{"formula": "rhombohedral Co4Ga3Ge", "sg": "#146", "xc": "r2SCAN meta-GGA", "local magnetic moment on Ga [μB]": -0.04, "local magnetic moment on Ge [μB]": -0.03}
{"formula": "CoRuP", "sg": "Pnma", "xc": "r2SCAN meta-GGA", "local magnetic moment on Co [μB]": 1.03, "local magnetic moment on Ru [μB]": 0.66}
{"formula": "monoclinic Ba2UBe2As4", "sg": "#12", "xc": "r2SCAN meta-GGA", "local magnetic moment on U [μB]": 2.02}
{"formula": "tetragonal Co4In", "sg": "#87", "xc": "r2SCAN meta-GGA", "local magnetic moment on Co [μB]": 1.80, "local magnetic moment on In [μB]": -0.04}
{"formula": "rhombohedral Ce2Fe17N3", "sg": "#166", "xc": "r2SCAN meta-GGA", "local magnetic moment on Ce [μB]": -0.70, "local magnetic moment on N [μB]": 0.05}
{"formula": "triclinic AuTa2F12", "sg": "#2", "xc": "r2SCAN+rVV10", "local magnetic moment on Au [μB]": 0.62}
{"formula": "CeNb2VO8", "sg": "Cmmm", "xc": "r2SCAN+U", "local magnetic moment on Ce [μB]": 0.69, "local magnetic moment on Nb [μB]": 0.10, "local magnetic moment on V [μB]": 1.50}
{"formula": "PuRhH5", "sg": "Immm", "xc": "r2SCAN meta-GGA", "local magnetic moment on Pu [μB]": 4.52, "local magnetic moment on Rh [μB]": 0.03}
{"formula": "tetragonal WFeNi14", "sg": "#123", "xc": "r2SCAN meta-GGA", "local magnetic moment on W [μB]": -0.03, "local magnetic moment on Fe [μB]": 3.29}
{"formula": "monoclinic SrCe2PuAs4", "sg": "#10", "xc": "r2SCAN+rVV10", "local magnetic moment on Pu [μB]": 4.84}
{"formula": "trigonal Na2U(PO4)2", "sg": "#147", "xc": "r2SCAN+U", "local magnetic moment on U [μB]": 1.72}
{"formula": "hexagonal Cs2MnPo2S6", "sg": "#193", "xc": "r2SCAN+rVV10", "local magnetic moment on Mn [μB]": 4.40}